formula & symmetry & system & functional & remark & principal ¹¹B hyperfine value (smallest in size) [MHz] & principal ¹¹B hyperfine value (middle in size) [MHz] & principal ¹¹B hyperfine value (largest in size) [MHz] & core-polarization part of the isotropic ¹¹B hyperfine coupling [MHz] \\
\hline
BN & F-43m & complex of substitutional carbon on the nitrogen site and substitutional carbon on the nitrogen site (CN–CN), charge +1, spin 1/2, about C2v symmetry, nucleus: B with 2 N at 1.51 Å and 2 C at 1.59 Å, 1.59 Å from the atom with the most spin & hybrid DFT (HSE06) & in a test radical the isotropic part was over 25% off the all-electron value & -3.66 & -7.80 & -12.0 & 3.58 \\
zircon-type HfSiO$_{4}$ & - & complex of substitutional boron on the silicon site and antisite silicon on the hafnium sublattice (BSi–SiHf), charge -2, spin 1/2, about Cs symmetry, nucleus: B with 4 O at 1.46 to 1.54 Å, part of the defect, 2.41 Å from the atom with the most spin & hybrid DFT (HSE06) & in a test radical the isotropic part was over 25% off the all-electron value & 0.70 & -0.81 & -1.46 & 0.28 \\
zinc-blende GaAs & F-43m & B on Ga's site next to a vacancy of Ga, charge -2, spin 1/2, about Cs symmetry, nucleus: B with 4 As at 2.13 to 2.16 Å, part of the defect, 2.13 Å from the atom with the most spin & hybrid DFT (HSE06) & in a test radical the isotropic part was over 25% off the all-electron value & -5.91 & -9.73 & -10.1 & 0.10 \\